r2SCAN ΔSCF on r2SCAN+rVV10 geometries gives a surface Hf atom (bonded to 6 O, and to N of the adsorbate; 3.0 Å below the adsorbate-free surface's top heavy atom) beside intact adsorbed Al(NMe2)3 on amorphous HfO2 with a surface OH density of 6.7 nm⁻² (coverage 0.84 per nm²) (remark: its lab check passed, but had no case like this; one small patch, and a learned potential made the glass; at best metastable, as a reacted form is lower; less sure for a transition metal in a compound) a Hf 4f7/2 BE shift from the substrate signal of 0.37 eV, a Hf 4f7/2 initial-state shift vs. the substrate line of 0.32 eV and a Hf 4f7/2 core-level shift from the substrate line (final-state part only) of 0.05 eV.